[r2SCAN meta-GGA] low-density non-crystalline InGaZnO₄ (mass density 4.75 g/cm³), O atom (bonded to 2 In, 1 Ga and 1 Zn; 3.13 Å from the defect) at an O vacancy (charge +2; the missing O was bonded to 2 In and 1 Zn; nearest metals In at 2.2 Å, Zn at 2.3 Å, In at 2.4 Å, Ga at 3.2 Å and In at 3.5 Å) (remark: such values missed their lab check; a learned potential made the glass; includes a lasting rearrangement of the glass): ¹⁷O quadrupole coupling constant (C_Q) = 3.28 MHz, quadrupole asymmetry parameter η = 0.36